Simulation summary

[r²SCAN molecular dynamics] initially bare Al(111), then modified (added O: 10.9 per nm²), recoil ejection of Al from the surface, kick along the outward normal to the Al atom, which has 9 Al-Al and 3 Al-O bonds to the surface and lies 0.68 Å below the highest atom, 0.83 nm² cell at 0 K (remark: this method missed its lab check on differences between elements' cohesive energies; from the kinematics of one elastic head-on hit from behind, so not a sputtering threshold): minimum He ion energy to give the threshold recoil = 20.1 eV, minimum Ne ion energy to give the threshold recoil = 9.22 eV, minimum Ar ion energy to give the threshold recoil = 9.38 eV, minimum Kr ion energy to give the threshold recoil = 12.3 eV, minimum Xe ion energy to give the threshold recoil = 16.0 eV, minimum electron energy to give the threshold recoil = 101 keV